Task: estimate the MACE-MPA-0 (machine-learned potential) result for CsIBr2 [R-3m].
Answer: elastic stiffness coefficient c44 2.58 GPa, isotropic Poisson ratio (VRH) 0.348, polycrystalline longitudinal sound velocity 1.989 km/s, polycrystalline transverse sound velocity 0.962 km/s and θ_D^el 92.00 K

Task: estimate the PET-OMAD-S (machine-learned potential) result for tetragonal BeZn4S5 [I-4m2].
Answer: elastic stiffness coefficient c44 51.96 GPa, isotropic Poisson ratio (VRH) 0.291, polycrystalline longitudinal sound velocity 5.745 km/s, polycrystalline transverse sound velocity 3.118 km/s and θ_D^el 394.1 K

Q: What does MACE-MPA-0 (machine-learned potential) give for trigonal CdZnTe2 [P3m1]?
A: The elastic stiffness coefficient c44 is 12.57 GPa, the isotropic Poisson ratio (VRH) is 0.328, the polycrystalline longitudinal sound velocity is 3.312 km/s, the polycrystalline transverse sound velocity is 1.676 km/s and the θ_D^el is 174.0 K.

Q: What does SevenNet-0 (machine-learned potential) give for tetragonal MoAlSb [I4mm]?
A: The elastic stiffness coefficient c44 is 6.05 GPa, the isotropic Poisson ratio (VRH) is 0.428, the polycrystalline longitudinal sound velocity is 4.332 km/s, the polycrystalline transverse sound velocity is 1.539 km/s and the θ_D^el is 200.5 K.